strontium lead hafnium oxide (SrPbHf₂O₆) (P4/mmm), on the lattice of SrPbTi2O6 | HSEsol | theoretical smallest direct gap 4.953 eV